Computed values

Zr3IrPtAuZn3 in P-6 / DFT (r2SCAN) / absolute value of eQV_zz/h at the zinc nucleus 8.64 MHz / max. NQR freq. (Zn) 2.35 MHz
orthorhombic Nb3MoCo2 in Fmm2 / DFT (r2SCAN) / absolute value of eQV_zz/h at the cobalt nucleus 11.9 MHz / max. NQR freq. (Co) 2.40 MHz